First-principles data

Within transition-state theory on rev-vdW-DF2//r²SCAN+rVV10, the reaction O-H* + Hf(MeCp)2Me2 → O-Hf(MeCp)2Me* + CH4 (Hf(MeCp)2Me2 = dimethylbis(methylcyclopentadienyl)hafnium) at a full inhibitor layer of acetylacetone (enol) (bound by Hacac + OH* → C5H7O2* + H2O; 3.3 per nm²), less one molecule per cell, on amorphous HfO2 film surface with an areal OH density of 6.7/nm² (1.19 nm² cell, gas at 10 Pa) (remark: not checked against measurements; a surface atom is drawn up, over an unknown barrier; an unconfirmed saddle; one patch of a glass that a learned potential made; with estimated vibrations) is found to have a Arrhenius activation energy of the reaction from the adsorbed state (250 °C) of 1.71 eV, a log10 of the rate constant of the reaction from the adsorbed state in s⁻¹ (250 °C) of -5.2, a log10 of the reverse rate constant in s⁻¹ (250 °C) of -10.3 and a log10 of the reaction probability per collision (250 °C) of -18.5. The reaction MoCl5 → MoCl4* + Cl* at a full inhibitor layer of acetone (bound by acetone → C3H5O* + ½ H2; 4.7 per nm²) on bare (110) face of tungsten (1.48 nm² cell) was studied in r²SCAN+rVV10 (remark: not checked against measurements; a product has no bond to the surface, and might desorb; the inhibitors move aside, over an unknown barrier), where its reaction energy (from the separated reactants to the adsorbed products) equals -1.76 eV. The reaction Ru(tmm)(CO)3 → Ru(tmm)(CO)2* + CO (Ru(tmm)(CO)3 = tricarbonyl(trimethylenemethane)ruthenium) at a full inhibitor layer of phenylphosphonic acid (bound by PhPO3H2 + OH* → PC6H6O3* + H2O; 3.4 per nm²), less one molecule per cell, on amorphous SiO2 film surface with an areal OH density of 4.1/nm² (1.45 nm² cell, gas at 10 Pa) was studied in transition-state theory on optB88-vdW//r²SCAN+rVV10 (remark: not checked against measurements; a higher saddle may lie on the way; an upper limit; from a constrained structure, not a true saddle; one patch of a glass that a learned potential made; the constraint may raise the top; the slab has a lower form; with estimated vibrations), where its log10 of the rate constant of the reaction from the adsorbed state in s⁻¹ (250 °C) equals -19.5. Within r²SCAN+rVV10, the reaction HfCp(NMe2)3 → C11H22HfN3* + H* (by C-H scission; HfCp(NMe2)3 = (cyclopentadienyl)tris(dimethylamido)hafnium) at a full inhibitor layer of thiophene (bound by thiophene → C4H3S* + ½ H2; 4.7 per nm²) on bare (111) face of copper (1.48 nm² cell) (remark: not checked against measurements) is found to have a transition-state energy (relative to the separated reactants) of 1.38 eV, an activation barrier (from the adsorbed state) of 2.08 eV and a shift of the transition-state energy by the inhibitor (inhibited less uninhibited surface, each at its best site) of 2.02 eV. Within transition-state theory on rev-vdW-DF2//r²SCAN+rVV10, tetrakis(dimethylamido)hafnium adsorbed on a full inhibitor layer of (dimethylamino)trimethylsilane (bound by SiMe3(NMe2) → SiC5H14N* + ½ H2; 2.2 per nm²) on bare (10-10) face of ruthenium (0.92 nm² cell) (remark: not checked against measurements; crowded by its periodic images; its electronic state is in doubt; r2SCAN+rVV10's magnetism here may be an artefact; the inhibitors move aside, over an unknown barrier; with estimated vibrations) is found to have a Arrhenius activation energy of molecular desorption (250 °C) of 0.81 eV, a log10 of the rate constant of molecular desorption in s⁻¹ (150 °C) of 9.4, a log10 of the rate constant of molecular desorption in s⁻¹ (250 °C) of 11.2 and a log10 of the rate constant of molecular desorption in s⁻¹ (350 °C) of 12.5. The reaction Mo(CO)6 → Mo(CO)5* + CO* at a full inhibitor layer of trimethoxy(phenyl)silane (bound by SiPh(OMe)3 → SiC8H11O2* + CH3O*; 1.1 per nm²), less one molecule per cell, on pristine (100) surface of TiN (1.78 nm² cell) was studied in rev-vdW-DF2//r²SCAN+rVV10 (remark: not checked against measurements; its electronic state is in doubt), where its reaction energy (from the separated reactants to the adsorbed products) equals -2.19 eV. Within rev-vdW-DF2//r²SCAN+rVV10, the reaction MoF6 → MoF4* + F* + F* at a full inhibitor layer of acetylacetone (enol) (bound by Hacac → C5H7O2* + ½ H2; 3.3 per nm²) on bare Mo(110) (1.54 nm² cell) (remark: not checked against measurements; the adsorbed precursor is ionized, so this holds only at about one per cell; the inhibitors move aside, over an unknown barrier) is found to have an activation barrier (from the adsorbed state) of 1.15 eV.